Relaxed structures from a DFT study of interstitial H in amorphous In-Ga-Sn oxide (In:Ga:Sn = 4:1:1)

They can include metastable forms and reference structures, such as a clean host or a free molecule. Learned potentials proposed many of the starting structures, and made any amorphous part.

A periodic cell (Ga10HIn40O95Sn10, charge +1), relaxed in HSE06:
156
Lattice="12.7366 0 0 0 12.7366 0 0 0 12.7366" pbc="T T T"
In 1.129 8.184 0.042
O 11.747 8.38 0.202
O 12.503 0.292 0.301
O 3.293 5.157 0.339
O 10.172 11.448 0.452
O 9.541 1.621 0.794
O 12.211 3.154 0.784
In 0.41 5.091 0.77
In 3.342 0.906 0.885
O 4.472 2.647 0.908
In 0.911 11.395 0.923
In 10.153 3.682 1.029
O 11.085 5.778 0.974
O 6.609 12.225 1
Ga 10.853 0.359 1.143
O 5.581 7.146 1.353
In 7.455 8.152 1.358
O 2.043 9.585 1.444
O 8.136 4.461 1.541
In 6.511 2.886 1.705
O 4.654 10.069 1.703
O 9.509 8.386 1.754
O 0.703 6.989 1.936
In 10.073 10.286 2.202
O 12.181 10.703 2.197
In 3.312 4.013 2.266
In 11.347 7.476 2.273
O 2.077 1.301 2.523
O 1.241 4.22 2.462
O 4.557 0.175 2.628
Sn 5.976 11.315 2.641
In 0.265 2.289 2.662
O 5.372 4.437 2.711
O 11.57 0.813 2.832
O 7.19 9.648 2.843
Ga 3.302 9.939 2.97
O 10.415 3.789 3.104
O 3.28 5.995 3.174
Sn 5.273 6.344 3.233
In 8.744 5.152 3.437
O 7.286 6.793 3.401
O 2.195 11.389 3.385
Ga 1.688 6.762 3.458
O 6.69 2.494 3.703
O 9.731 11.513 3.724
O 10.448 6.345 3.893
In 0.459 10.115 3.868
Sn 3.146 0.386 3.986
O 2.115 8.627 4.024
O 11.653 8.734 4.005
O 7.104 12.072 4.07
O 3.658 2.874 4.213
O 4.688 10.483 4.218
In 11.822 4.692 4.305
O 4.864 7.816 4.544
In 6.873 8.556 4.617
O 0.321 2.993 4.731
Ga 5.382 3.471 4.686
In 11.21 12.569 4.666
O 0.514 6.227 4.788
H 2.293 8.566 4.995
In 6.796 1.011 5.109
O 5.418 5.244 5.267
O 0.13 11.509 5.324
O 8.228 4.699 5.38
In 8.529 11.089 5.364
O 2.03 0.94 5.505
In 10.521 7.719 5.476
O 8.813 8.923 5.476
O 4.66 0.1 5.635
In 2.228 3.176 5.732
O 10.572 1.392 5.788
O 6.741 10.098 6.163
Sn 4.848 10.806 6.214
O 5.853 2.433 6.285
O 11.243 4.434 6.259
Ga 6.946 5.589 6.31
O 2.53 5.307 6.363
O 2.782 10.804 6.357
O 10.328 11.388 6.423
In 4.288 7.139 6.484
O 7.884 0.082 6.62
In 12.049 2.527 6.721
O 6.551 7.356 6.65
O 2.156 8.007 6.685
Sn 1.381 12.209 6.748
Ga 9.51 4.508 6.829
Sn 0.889 6.442 6.813
O 9.302 6.53 6.829
O 8.696 2.811 7.124
O 11.875 7.314 7.144
Ga 9.416 1.092 7.181
O 3.535 2.761 7.444
Sn 4.586 1.057 7.479
In 7.916 8.731 7.529
O 4.424 9.147 7.473
O 0.019 0.599 7.639
O 1.044 3.296 7.559
Ga 2.448 9.534 7.73
In 11.285 10.448 7.912
O 6.809 4.899 8.034
O 0.703 10.551 7.983
O 5.329 11.716 8.013
O 9.971 8.89 8.135
O 2.798 0.243 8.165
In 7.146 2.939 8.42
In 2.976 4.673 8.366
O 4.298 6.248 8.367
O 10.94 2.314 8.501
Sn 10.226 6.922 8.577
O 9.936 4.914 8.701
O 9.358 0.097 8.751
O 1.196 5.91 8.758
O 6.018 1.315 8.863
In 1.757 1.896 8.906
In 7.327 12.22 8.871
O 7.257 9.986 9.22
O 8.125 7.277 9.282
In 6.093 6.298 9.385
In 11.335 0.501 9.468
In 4.978 9.915 9.455
O 2.812 10.054 9.488
O 11.597 11.173 9.893
O 2.889 3.404 9.979
O 8.384 2.858 10.12
Sn 10.351 3.488 10.065
In 1.158 11.25 10.079
O 0.716 0.637 10.25
O 11.369 6.721 10.201
Ga 0.161 5.621 10.255
O 5.751 8.063 10.504
O 12.342 3.879 10.571
Sn 7.768 8.593 10.824
O 7.605 12.443 10.989
O 10.745 1.704 11.113
O 9.743 8.802 11.079
O 5.692 5.279 11.245
O 5.108 10.897 11.296
In 8.476 1.437 11.718
O 9.695 4.563 11.753
O 0.581 10.224 11.81
In 11.132 10.159 11.791
In 0.131 1.997 11.868
In 3.613 3.554 11.86
O 0.861 6.216 11.851
In 7.613 4.798 12.135
In 10.322 6.933 12.086
O 3.136 8.209 12.051
Ga 6.699 11.357 12.174
O 8.102 6.936 12.252
In 4.515 6.726 12.36
O 2.117 2.243 12.452
O 7.032 2.789 12.482
O 7.337 9.622 12.476
In 3.694 10.123 12.618
O 2.69 11.959 12.694

A periodic cell (Ga10HIn40O95Sn10, charge +1), relaxed in r2SCAN:
156
Lattice="12.7366 0 0 0 12.7366 0 0 0 12.7366" pbc="T T T"
In 1.135 8.223 0.091
O 11.755 8.385 0.24
O 12.437 0.328 0.281
O 3.288 5.198 0.299
O 10.175 11.392 0.534
In 3.348 0.92 0.85
O 9.495 1.606 0.809
O 12.208 3.162 0.776
In 0.481 5.078 0.755
O 4.5 2.651 0.9
In 0.884 11.475 0.907
In 10.152 3.667 1.015
O 11.109 5.736 0.956
O 6.644 12.268 1.005
Ga 10.8 0.334 1.184
O 5.566 7.14 1.345
In 7.452 8.139 1.39
O 8.113 4.442 1.504
O 2.066 9.747 1.497
In 6.552 2.817 1.686
O 9.517 8.319 1.697
O 4.706 10.058 1.777
O 0.739 6.968 1.94
In 3.34 4.06 2.176
In 11.356 7.406 2.256
In 10.139 10.19 2.304
O 12.246 10.836 2.315
O 1.286 4.126 2.436
O 1.991 1.016 2.49
O 4.597 0.198 2.608
In 0.289 2.237 2.626
O 5.389 4.396 2.72
Sn 6.04 11.359 2.671
O 11.523 0.853 2.843
O 7.285 9.7 2.844
O 10.378 3.777 3.101
Ga 3.446 9.73 3.101
O 3.271 5.958 3.179
Sn 5.27 6.324 3.228
In 8.714 5.15 3.408
O 7.276 6.82 3.399
Ga 1.75 6.883 3.503
O 6.748 2.498 3.704
O 9.72 11.552 3.703
O 2.504 11.308 3.829
O 10.431 6.329 3.888
O 11.512 8.795 3.91
In 0.524 9.956 3.86
Sn 3.282 0.599 4.029
O 2.162 8.64 3.967
O 7.128 12.13 4.134
O 3.673 2.768 4.178
In 11.828 4.693 4.263
O 4.904 10.383 4.299
O 4.806 7.827 4.482
Ga 5.409 3.471 4.646
In 6.793 8.64 4.614
In 11.284 12.498 4.642
O 0.323 2.993 4.703
O 0.482 6.285 4.76
H 2.598 11.033 4.786
In 6.96 1.099 5.185
O 5.376 5.243 5.238
O 0.22 11.44 5.294
O 8.177 4.703 5.354
O 8.778 8.92 5.446
In 8.572 11.095 5.381
O 2.027 0.978 5.522
In 10.474 7.726 5.451
O 4.693 0.129 5.657
In 2.212 3.218 5.724
O 10.582 1.321 5.781
O 11.218 4.445 6.225
O 5.86 2.477 6.29
O 2.513 5.33 6.325
Ga 6.907 5.634 6.274
O 6.808 10.148 6.269
Sn 4.912 10.837 6.279
In 4.186 7.192 6.447
O 2.818 10.837 6.362
O 10.412 11.302 6.388
O 6.485 7.394 6.599
O 7.93 0.074 6.699
In 12.032 2.528 6.675
Ga 9.474 4.515 6.784
Sn 0.842 6.463 6.799
O 9.245 6.538 6.819
Sn 1.374 12.231 6.766
O 2.138 7.978 6.85
O 8.677 2.788 7.042
O 11.824 7.366 7.131
Ga 9.482 1.104 7.249
O 3.521 2.793 7.43
Sn 4.578 1.083 7.505
O 1.006 3.334 7.54
In 7.883 8.717 7.535
O 4.433 9.173 7.498
O 0.014 0.627 7.653
Ga 2.443 9.544 7.756
O 6.809 4.926 7.992
In 11.3 10.409 7.951
O 0.732 10.582 8.009
O 5.321 11.749 8.076
O 2.788 0.26 8.194
O 9.916 8.898 8.185
O 4.274 6.281 8.349
In 7.129 2.958 8.364
In 2.948 4.71 8.358
O 10.882 2.276 8.458
Sn 10.194 6.917 8.575
O 9.917 4.9 8.661
O 1.15 5.906 8.744
O 9.406 0.023 8.778
O 6.012 1.344 8.891
In 1.722 1.932 8.897
In 7.337 12.208 8.877
O 8.071 7.254 9.289
O 7.204 9.952 9.276
In 6.058 6.277 9.374
In 11.356 0.482 9.497
In 4.962 9.908 9.517
O 2.823 10.063 9.519
O 11.623 11.149 9.929
O 2.848 3.434 9.975
Sn 10.335 3.487 10.04
O 8.361 2.865 10.081
In 1.2 11.274 10.138
O 11.344 6.705 10.201
O 0.713 0.662 10.272
Ga 0.148 5.619 10.257
O 12.343 3.856 10.53
O 5.693 8 10.594
Sn 7.745 8.565 10.855
O 7.627 12.408 10.988
O 10.716 1.717 11.109
O 9.732 8.776 11.097
O 5.612 5.182 11.214
O 5.107 10.908 11.353
In 8.487 1.422 11.689
O 9.687 4.563 11.731
In 3.712 3.595 11.811
O 0.858 6.239 11.835
In 11.114 10.151 11.821
In 0.144 2.035 11.865
O 0.573 10.234 11.852
In 7.586 4.762 12.093
In 10.304 6.917 12.102
O 3.117 8.264 12.106
O 8.059 6.899 12.241
Ga 6.719 11.351 12.198
In 4.53 6.783 12.308
O 7.004 2.748 12.434
O 2.135 2.333 12.487
O 7.325 9.609 12.507
O 2.658 12.015 12.587
In 3.686 10.178 12.707

A periodic cell (Ga10HIn40O95Sn10, charge +1), relaxed in HSE06:
156
Lattice="12.7366 0 0 0 12.7366 0 0 0 12.7366" pbc="T T T"
In 1.138 8.204 0.097
O 11.758 8.395 0.235
O 12.456 0.33 0.298
O 3.348 5.192 0.264
O 10.215 11.397 0.526
O 9.506 1.606 0.792
O 12.183 3.16 0.784
In 0.407 5.083 0.771
In 3.319 0.919 0.874
O 4.468 2.645 0.89
In 0.871 11.446 0.881
In 10.133 3.665 1.027
O 11.074 5.761 0.952
O 6.616 12.223 1.017
Ga 10.815 0.349 1.177
O 5.597 7.136 1.349
In 7.465 8.162 1.383
O 8.116 4.453 1.533
O 2.044 9.728 1.467
In 6.519 2.857 1.683
O 9.52 8.364 1.734
O 4.666 10.057 1.775
O 0.709 6.962 1.95
In 3.338 4.097 2.156
In 11.337 7.416 2.265
In 10.183 10.219 2.29
O 12.266 10.823 2.32
O 1.298 4.121 2.386
O 1.991 1.056 2.511
O 4.572 0.181 2.62
In 0.284 2.251 2.636
O 5.365 4.408 2.708
Sn 6.004 11.331 2.675
O 11.527 0.855 2.845
O 7.221 9.665 2.855
O 10.397 3.81 3.099
O 3.275 5.999 3.144
Ga 3.401 9.757 3.086
Sn 5.277 6.328 3.234
In 8.726 5.157 3.429
O 7.276 6.804 3.415
Ga 1.739 6.891 3.501
O 6.707 2.478 3.682
O 9.729 11.533 3.713
O 2.472 11.323 3.828
O 10.438 6.336 3.901
O 11.528 8.781 3.931
In 0.504 9.963 3.891
Sn 3.271 0.612 4.029
O 2.139 8.653 3.952
O 7.117 12.095 4.114
O 3.663 2.767 4.19
In 11.823 4.701 4.298
O 4.855 10.385 4.299
O 4.834 7.798 4.525
In 6.812 8.608 4.626
In 11.27 12.509 4.645
O 0.33 3.014 4.7
Ga 5.394 3.452 4.651
O 0.503 6.271 4.774
H 2.588 11.048 4.776
In 6.915 1.06 5.142
O 5.392 5.219 5.225
O 0.202 11.456 5.298
O 8.197 4.712 5.37
In 8.564 11.084 5.372
O 2.025 0.973 5.52
In 10.481 7.724 5.464
O 8.784 8.913 5.463
O 4.684 0.123 5.653
In 2.209 3.209 5.732
O 10.605 1.326 5.792
O 11.221 4.424 6.243
O 6.797 10.127 6.246
O 5.868 2.447 6.266
O 2.495 5.309 6.343
Ga 6.897 5.606 6.281
Sn 4.909 10.836 6.268
O 2.812 10.845 6.365
O 10.393 11.306 6.388
In 4.214 7.218 6.482
O 6.509 7.372 6.632
O 7.93 0.078 6.65
In 12.039 2.524 6.699
Ga 9.484 4.516 6.806
Sn 0.866 6.465 6.81
O 9.279 6.532 6.829
Sn 1.374 12.236 6.759
O 2.159 7.97 6.875
O 8.69 2.796 7.07
O 11.843 7.336 7.128
Ga 9.463 1.1 7.217
O 3.547 2.805 7.404
Sn 4.586 1.096 7.481
In 7.898 8.721 7.536
O 4.434 9.191 7.5
O 1.024 3.286 7.552
O 0.013 0.607 7.654
Ga 2.443 9.557 7.753
In 11.288 10.425 7.941
O 6.813 4.909 8.003
O 0.72 10.58 7.997
O 5.338 11.747 8.055
O 2.803 0.278 8.165
O 9.943 8.887 8.166
O 4.298 6.252 8.341
In 7.151 2.953 8.385
In 2.961 4.694 8.35
O 10.901 2.286 8.475
Sn 10.21 6.915 8.574
O 9.923 4.904 8.684
O 1.156 5.877 8.749
O 9.387 0.041 8.754
O 6.02 1.343 8.857
In 1.736 1.907 8.909
In 7.335 12.22 8.878
O 8.095 7.271 9.286
O 7.226 9.967 9.262
In 6.084 6.29 9.364
In 11.342 0.49 9.483
In 4.969 9.926 9.506
O 2.821 10.089 9.506
O 11.604 11.162 9.908
O 2.893 3.4 9.952
Sn 10.337 3.481 10.05
O 8.382 2.832 10.081
In 1.17 11.264 10.107
O 11.346 6.709 10.202
O 0.71 0.649 10.264
Ga 0.148 5.619 10.264
O 12.33 3.866 10.553
O 5.717 8.03 10.553
Sn 7.755 8.579 10.841
O 7.603 12.434 10.994
O 10.729 1.707 11.104
O 9.736 8.796 11.089
O 5.701 5.26 11.213
O 5.098 10.893 11.35
In 8.469 1.44 11.7
O 9.676 4.535 11.744
In 3.636 3.561 11.82
O 0.562 10.235 11.822
In 11.116 10.155 11.803
In 0.115 2.024 11.868
O 0.844 6.222 11.859
In 7.603 4.8 12.127
In 10.316 6.945 12.093
O 3.129 8.245 12.123
O 8.101 6.93 12.249
Ga 6.706 11.351 12.193
In 4.566 6.784 12.31
O 2.103 2.295 12.468
O 7.019 2.784 12.456
O 7.331 9.612 12.487
O 2.665 12.003 12.637
In 3.677 10.168 12.698

A periodic cell (Ga10HIn40O95Sn10, charge +1), relaxed in r2SCAN:
156
Lattice="12.7366 0 0 0 12.7366 0 0 0 12.7366" pbc="T T T"
In 1.115 8.207 0.029
O 11.712 8.385 0.241
O 12.515 0.311 0.325
O 3.187 5.176 0.383
O 10.199 11.401 0.52
In 3.323 0.963 0.802
O 9.561 1.605 0.813
O 12.245 3.168 0.762
In 0.525 5.096 0.769
O 4.485 2.689 0.883
In 10.189 3.677 1.018
O 11.126 5.744 0.974
In 0.962 11.438 0.976
O 6.667 12.242 1.001
Ga 10.855 0.327 1.171
In 7.557 7.91 1.309
O 2.096 9.631 1.332
O 5.552 7.156 1.366
O 8.148 4.426 1.506
In 6.517 2.86 1.703
O 4.649 10.138 1.707
O 0.746 7.002 1.922
O 9.487 8.361 1.873
In 3.261 3.971 2.296
In 11.375 7.419 2.268
In 10.263 10.213 2.289
O 12.289 10.743 2.297
H 5.919 9.237 2.438
O 2.108 1.43 2.481
O 1.175 4.227 2.546
O 4.583 0.344 2.598
Sn 5.882 11.501 2.65
In 0.217 2.285 2.658
O 5.354 4.392 2.727
O 6.834 9.45 2.761
O 11.565 0.783 2.858
Ga 3.263 9.928 2.983
O 10.47 3.739 3.106
O 3.256 5.96 3.217
Sn 5.245 6.306 3.243
O 2.214 11.489 3.273
In 8.765 5.065 3.437
O 7.301 6.731 3.369
Ga 1.758 6.949 3.484
O 6.744 2.496 3.719
O 9.727 11.486 3.742
O 10.454 6.302 3.882
O 2.174 8.706 3.93
Sn 3.14 0.47 3.966
O 11.569 8.789 3.951
In 0.554 10.031 3.959
O 7.134 12.051 4.053
O 3.681 2.815 4.237
O 4.669 10.582 4.189
In 11.917 4.715 4.255
O 4.874 7.835 4.515
Ga 5.403 3.457 4.687
In 6.904 8.438 4.693
In 11.239 12.521 4.691
O 0.326 2.969 4.75
O 0.503 6.344 4.766
In 6.821 1.006 5.127
O 5.396 5.235 5.265
O 8.208 4.686 5.389
In 10.528 7.698 5.444
O 8.823 8.919 5.438
In 8.548 11.082 5.405
O 0.142 11.445 5.381
O 2.007 0.947 5.511
O 4.679 0.135 5.627
In 2.231 3.186 5.742
O 10.559 1.379 5.771
O 11.264 4.475 6.226
O 6.744 10.084 6.151
Sn 4.844 10.813 6.201
O 5.892 2.451 6.317
O 2.521 5.324 6.326
Ga 6.912 5.564 6.326
In 4.186 7.178 6.445
O 2.793 10.819 6.381
O 10.334 11.4 6.486
O 7.89 0.066 6.635
O 6.54 7.345 6.638
In 12.045 2.536 6.694
Ga 9.524 4.519 6.803
Sn 0.859 6.467 6.8
O 9.289 6.544 6.812
O 2.152 7.977 6.85
Sn 1.393 12.218 6.777
O 8.71 2.817 7.121
Ga 9.426 1.093 7.189
O 11.856 7.4 7.15
O 3.545 2.773 7.447
Sn 4.59 1.058 7.501
O 4.445 9.156 7.474
O 0.004 0.607 7.638
O 1.036 3.317 7.561
In 7.892 8.721 7.551
Ga 2.453 9.54 7.762
In 11.337 10.387 7.915
O 6.792 4.893 8.047
O 0.732 10.561 8.037
O 5.335 11.727 8.009
O 2.795 0.259 8.205
O 9.923 8.912 8.177
In 2.966 4.703 8.346
O 4.287 6.281 8.346
In 7.144 2.927 8.409
O 10.93 2.31 8.48
Sn 10.221 6.933 8.569
O 9.947 4.918 8.675
O 1.172 5.902 8.737
O 9.308 0.173 8.803
O 6.015 1.313 8.917
In 1.752 1.935 8.932
In 7.312 12.21 8.897
O 7.229 9.96 9.246
O 8.096 7.246 9.281
In 11.337 0.484 9.449
In 6.05 6.272 9.4
In 4.981 9.895 9.47
O 2.843 10.074 9.525
O 11.576 11.164 9.901
O 2.875 3.462 9.978
Sn 10.36 3.49 10.043
In 1.189 11.277 10.133
O 8.332 2.974 10.18
Ga 0.171 5.599 10.237
O 11.39 6.721 10.176
O 0.7 0.652 10.258
O 12.364 3.847 10.534
O 5.731 8.009 10.568
Sn 7.762 8.554 10.841
O 7.66 12.365 11.015
O 10.709 1.698 11.1
O 9.741 8.751 11.095
O 5.594 5.173 11.261
O 5.155 10.88 11.316
In 8.519 1.383 11.713
O 9.759 4.58 11.736
In 3.695 3.631 11.834
O 0.836 6.242 11.824
O 0.56 10.233 11.832
In 11.117 10.154 11.795
In 0.138 2.008 11.861
In 7.632 4.652 12.006
O 3.121 8.205 11.986
In 10.365 6.866 12.061
O 8.098 6.829 12.213
Ga 6.748 11.293 12.214
O 2.135 2.322 12.403
In 4.478 6.728 12.368
O 7.026 2.686 12.475
O 7.349 9.543 12.533
In 3.678 10.13 12.586
O 2.688 12.006 12.598

A periodic cell (Ga10HIn40O95Sn10, charge +1), relaxed in HSE06:
156
Lattice="12.7366 0 0 0 12.7366 0 0 0 12.7366" pbc="T T T"
In 1.125 8.187 0.047
O 11.722 8.388 0.242
O 12.507 0.302 0.324
O 3.281 5.182 0.333
O 10.219 11.402 0.52
In 3.284 0.963 0.836
O 9.549 1.605 0.793
O 12.201 3.159 0.772
In 0.429 5.093 0.783
O 4.456 2.671 0.873
In 10.157 3.671 1.03
O 11.083 5.767 0.971
In 0.941 11.42 0.959
O 6.621 12.211 1.012
Ga 10.851 0.342 1.166
In 7.569 7.964 1.3
O 2.07 9.624 1.334
O 5.591 7.164 1.366
O 8.146 4.445 1.529
In 6.494 2.886 1.688
O 4.628 10.107 1.738
O 0.713 6.979 1.936
O 9.49 8.398 1.892
In 3.288 4.033 2.26
In 11.358 7.433 2.277
In 10.273 10.239 2.287
O 12.292 10.756 2.314
O 2.043 1.321 2.494
O 1.222 4.189 2.463
H 5.906 9.224 2.462
O 4.547 0.312 2.621
In 0.223 2.29 2.661
O 5.357 4.42 2.689
Sn 5.853 11.482 2.662
O 6.818 9.442 2.774
O 11.542 0.81 2.855
Ga 3.257 9.902 3.016
O 10.461 3.781 3.106
O 3.271 6.003 3.172
Sn 5.263 6.317 3.243
O 2.216 11.438 3.332
In 8.766 5.098 3.448
O 7.302 6.744 3.389
Ga 1.744 6.934 3.485
O 6.692 2.473 3.682
O 9.726 11.486 3.746
O 10.458 6.321 3.897
O 2.146 8.689 3.933
Sn 3.106 0.425 3.97
O 11.587 8.779 3.968
In 0.548 10.035 3.969
O 7.122 12.033 4.04
O 3.651 2.848 4.199
O 4.674 10.558 4.216
In 11.881 4.717 4.298
O 4.886 7.812 4.544
O 0.328 2.995 4.736
Ga 5.376 3.439 4.67
In 6.904 8.437 4.709
In 11.236 12.524 4.677
O 0.521 6.301 4.78
In 6.808 0.993 5.091
O 5.411 5.216 5.232
O 8.22 4.697 5.392
In 8.545 11.079 5.398
O 0.151 11.475 5.365
O 2.019 0.948 5.514
In 10.532 7.711 5.459
O 8.819 8.915 5.45
O 4.676 0.118 5.634
In 2.231 3.189 5.728
O 10.592 1.364 5.786
O 11.252 4.44 6.245
O 6.748 10.08 6.156
Sn 4.852 10.817 6.219
O 5.884 2.431 6.27
O 2.517 5.316 6.341
Ga 6.898 5.547 6.315
O 2.797 10.829 6.405
In 4.203 7.204 6.477
O 10.339 11.372 6.459
O 7.9 0.075 6.588
In 12.054 2.527 6.709
O 6.559 7.335 6.652
Ga 9.517 4.517 6.816
Sn 0.885 6.463 6.811
O 9.316 6.538 6.816
Sn 1.394 12.221 6.774
O 2.168 7.97 6.883
O 8.71 2.813 7.121
O 11.871 7.348 7.143
Ga 9.418 1.092 7.167
O 3.567 2.797 7.406
Sn 4.596 1.084 7.468
O 4.449 9.169 7.485
O 0.017 0.598 7.649
O 1.052 3.279 7.555
In 7.913 8.722 7.552
Ga 2.45 9.553 7.77
In 11.315 10.417 7.925
O 6.803 4.886 8.041
O 0.715 10.566 8.03
O 5.352 11.722 8.019
O 2.815 0.284 8.174
O 9.957 8.893 8.151
In 2.984 4.684 8.338
O 4.315 6.249 8.335
In 7.166 2.933 8.422
O 10.941 2.314 8.491
Sn 10.237 6.922 8.561
O 9.937 4.916 8.691
O 1.182 5.868 8.744
O 9.316 0.145 8.763
O 6.025 1.321 8.864
In 1.754 1.912 8.93
In 7.315 12.221 8.895
O 7.261 9.977 9.238
O 8.123 7.264 9.28
In 11.33 0.494 9.447
In 6.083 6.291 9.381
In 4.985 9.918 9.472
O 2.836 10.095 9.521
O 11.567 11.179 9.898
O 2.92 3.415 9.954
Sn 10.357 3.485 10.05
In 1.162 11.266 10.117
O 8.365 2.91 10.153
Ga 0.172 5.599 10.247
O 11.387 6.714 10.177
O 0.705 0.644 10.256
O 5.762 8.046 10.519
O 12.347 3.858 10.555
Sn 7.779 8.581 10.821
O 7.625 12.404 11.016
O 10.722 1.693 11.096
O 9.753 8.777 11.088
O 5.698 5.26 11.246
O 5.136 10.863 11.33
In 8.497 1.411 11.711
O 9.731 4.56 11.741
In 3.621 3.595 11.838
O 0.551 10.233 11.818
In 11.123 10.16 11.797
In 0.106 1.996 11.868
O 0.827 6.222 11.851
O 3.142 8.198 12.024
In 7.638 4.72 12.063
In 10.37 6.897 12.053
O 8.14 6.877 12.23
Ga 6.729 11.305 12.206
O 2.093 2.301 12.412
In 4.529 6.738 12.36
O 7.037 2.743 12.479
O 7.363 9.564 12.507
In 3.672 10.126 12.617
O 2.692 11.994 12.654

A periodic cell (Ga10HIn40O95Sn10, charge -1), relaxed in r2SCAN:
156
Lattice="12.7366 0 0 0 12.7366 0 0 0 12.7366" pbc="T T T"
In 1.117 8.214 0.034
O 11.727 8.362 0.24
O 12.459 0.277 0.301
O 3.25 5.149 0.307
O 10.19 11.333 0.641
In 3.429 0.908 0.847
O 12.283 3.184 0.799
In 0.534 5.098 0.764
O 9.515 1.582 0.877
O 4.555 2.655 0.854
O 11.13 5.719 0.947
O 6.609 12.246 0.948
In 10.202 3.637 0.981
In 0.95 11.444 1.001
Ga 10.822 0.295 1.213
O 5.57 7.139 1.327
In 7.461 8.15 1.37
O 2.07 9.607 1.379
O 8.168 4.436 1.498
In 6.583 2.818 1.675
O 4.68 10.059 1.729
O 9.515 8.299 1.771
O 0.743 6.972 1.929
In 3.347 3.99 2.225
In 11.376 7.387 2.263
In 10.215 10.144 2.389
O 12.278 10.8 2.357
O 2.12 1.288 2.473
O 1.283 4.193 2.495
O 4.651 0.239 2.611
Sn 6.009 11.339 2.628
In 0.306 2.282 2.659
O 5.422 4.411 2.667
O 11.585 0.854 2.846
O 7.231 9.675 2.841
Ga 3.358 9.848 3.045
O 10.43 3.785 3.085
O 3.287 5.966 3.152
Sn 5.275 6.323 3.213
O 2.316 11.398 3.343
In 8.752 5.143 3.405
O 7.292 6.795 3.378
Ga 1.772 6.906 3.478
O 9.692 11.613 3.646
O 6.784 2.504 3.69
O 10.456 6.329 3.914
O 2.184 8.655 3.946
O 11.56 8.805 3.927
In 0.599 10.026 3.948
Sn 3.208 0.4 3.964
O 7.114 12.108 4.084
O 3.71 2.847 4.16
O 4.78 10.478 4.244
In 11.864 4.696 4.278
O 4.844 7.82 4.5
Ga 5.429 3.466 4.639
In 6.817 8.588 4.605
In 11.278 12.508 4.62
O 0.332 2.984 4.737
O 0.5 6.301 4.744
In 6.905 1.054 5.151
O 5.414 5.241 5.218
In 8.549 11.091 5.321
O 0.245 11.543 5.278
O 8.206 4.688 5.357
O 8.773 8.908 5.41
O 2.103 0.98 5.488
In 10.505 7.763 5.462
O 4.719 0.129 5.647
In 2.25 3.212 5.678
O 10.618 1.302 5.811
O 11.239 4.408 6.238
O 6.773 10.13 6.204
Sn 4.861 10.825 6.241
O 10.444 11.168 6.206
O 5.919 2.486 6.265
O 2.537 5.365 6.295
Ga 6.92 5.603 6.281
In 4.175 7.18 6.447
O 2.808 10.842 6.379
O 6.502 7.361 6.631
O 7.949 0.081 6.675
In 12.054 2.511 6.739
Sn 1.419 12.254 6.746
Ga 9.497 4.517 6.783
Sn 0.866 6.471 6.78
O 9.262 6.539 6.81
O 2.12 8.008 6.813
O 8.748 2.776 7.083
O 11.829 7.315 7.123
Ga 9.54 1.076 7.28
O 3.589 2.87 7.322
Sn 4.565 1.134 7.46
O 1.051 3.383 7.546
In 7.883 8.713 7.514
O 4.419 9.145 7.471
O 0.13 0.71 7.614
Ga 2.384 9.57 7.732
O 6.852 4.893 8.007
O 0.675 10.636 7.983
In 11.14 10.616 7.992
O 9.919 8.92 8.127
O 5.309 11.701 8.054
O 2.822 0.33 8.199
In 2.932 4.666 8.329
O 4.288 6.231 8.333
In 7.193 2.926 8.394
O 10.884 2.114 8.568
O 9.954 4.905 8.65
Sn 10.21 6.943 8.56
O 9.508 12.471 8.623
O 1.214 5.975 8.731
O 6.014 1.337 8.828
In 7.306 12.171 8.805
In 1.6 1.894 8.916
O 7.204 9.919 9.238
O 8.105 7.231 9.29
In 6.067 6.257 9.36
In 4.931 9.883 9.459
O 2.777 10.05 9.495
In 11.066 0.418 9.935
O 2.888 3.362 9.934
Sn 10.403 3.529 10.042
O 11.62 11.08 9.975
O 8.475 2.723 10.07
In 1.115 11.239 10.107
Ga 0.183 5.681 10.217
O 11.371 6.758 10.176
O 0.603 0.614 10.289
O 12.426 3.928 10.427
O 5.709 7.975 10.557
Sn 7.741 8.556 10.837
O 7.358 12.461 10.887
O 9.72 8.775 11.105
O 5.62 5.158 11.223
O 10.874 2.02 11.31
O 5.036 10.835 11.306
H 9.785 12.591 11.298
In 8.513 1.299 11.733
O 9.686 4.654 11.686
In 3.729 3.58 11.783
O 0.859 6.258 11.826
In 0.217 2.014 11.915
O 0.57 10.234 11.876
In 11.095 10.153 11.88
O 3.115 8.197 11.993
In 7.603 4.774 12.123
In 10.311 6.896 12.084
Ga 6.629 11.334 12.132
In 4.508 6.739 12.317
O 8.048 6.914 12.261
O 2.2 2.283 12.444
O 7.092 2.734 12.429
O 7.304 9.619 12.474
In 3.646 10.107 12.661
O 2.688 11.997 12.66
